According to harmonic transition-state theory on r2SCAN+rVV10//rev-vdW-DF2, Nb(CH3)3Cl* dissociation to Nb(CH3)2Cl* + CH3* on NbSi2(10-12)-Si (remark: the same calculation in rev-vdW-DF2 missed its lab check on barriers; the surface itself rearranges; the path may rise further; the barrier may be too low, as DFT didn't follow the whole path; only an estimate, as no saddle converged) has a log10 kb (s⁻¹ per site, unit coverages) at 300 °C of -1.8.

According to harmonic transition-state theory on RPBE//rev-vdW-DF2, *WO2Br2 → *WO2Br + *Br over W(110) has a log10 kb (s⁻¹ per site, unit coverages) at 300 °C of 6.7 and a log10 of the reactive uptake coefficient per gas-surface collision at T = 300 °C of 0.0.

According to harmonic transition-state theory on rev-vdW-DF2, *RhCl(PF3)2 → *Rh(PF3)2 + *Cl over Rh(211) (remark: this method missed its lab check on barriers; it probably has a faster way to split) has a log10 kb (s⁻¹ per site, unit coverages) at 300 °C of 6.8 and a log10 of the reactive uptake coefficient per gas-surface collision at T = 300 °C of 0.0.

According to harmonic transition-state theory on optB88-vdW//rev-vdW-DF2, the dissociation of adsorbed SiClN(CH3)2 into adsorbed N(CH3)2 and SiCl on the Si-terminated (112) surface of tetragonal MoSi2 (remark: the same calculation in rev-vdW-DF2 missed its lab check on barriers; the surface itself rearranges) has a log10 kb (s⁻¹ per site, unit coverages) at 300 °C of 10.3.